DFT results

With HSE06 on r2SCAN geometries, we obtain for an O atom (neighbours Ga at 1.87 Å (which has 4 O), Zn at 1.94 Å (3 O), In at 2.11 Å (4 O); 2.48 Å from the defect) at an O vacancy holding one H (charge 0; as H on metal; the missing O was bonded to 2 In and 2 Zn; nearest metals Zn at 1.7 Å, Zn at 1.7 Å, In at 2.7 Å, Ga at 3.0 Å and In at 3.2 Å) in amorphous InGaZnO4 (cooled at 270 K/ps) (remark: not checked against measurements; a learned potential made the glass; the structure isn't a minimum in HSE06; it may ionize in a larger cell; this form is never the stable one in HSE06) an isotropic hyperfine interaction constant of the ¹⁷O nucleus of -52.4 MHz, a ¹⁷O HFC tensor principal value of least magnitude of -38.8 MHz, a principal ¹⁷O HFCC (middle in magnitude) of -39.2 MHz and a principal value of A(¹⁷O) with the largest magnitude of -79.2 MHz.